Simulation summary

Crystal, Space group, Case, Method, Remark, Result
NbAl3, I4/mmm, "Zr on Nb's site, rich limits set by the pure elements or spontaneous vacancies, ignoring other compounds", PBEsol on r2SCAN geometries, not checked against measurements, "Zr impurity formation energy in the Nb-rich limit, referenced to bulk Zr -0.04 eV; Zr impurity formation energy in the Al-rich limit, referenced to bulk Zr -1.73 eV"
Ag, Fm-3m, W on Ag's site, PBEsol on r2SCAN geometries, not checked against measurements, "dissolution energy of W, referenced to bulk W 3.10 eV"
V2AlC, P63/mmc, Ag on V's site, optB86b-vdW on r2SCAN geometries, not checked against measurements, "Ag impurity formation energy, referenced to bulk Ag and bulk V 3.49 eV"
vanadium nitride (VN), P-6m2, "Ag dopant on a N site, Δμi ≤ 0 and vacancy E_f ≥ 0 as the only bounds on the rich limits, no limits from other compounds", optB86b-vdW on r2SCAN geometries, not checked against measurements, "Ag impurity formation energy in the V-rich limit, referenced to bulk Ag 9.09 eV; Ag impurity formation energy in the N-rich limit, referenced to bulk Ag 11.83 eV"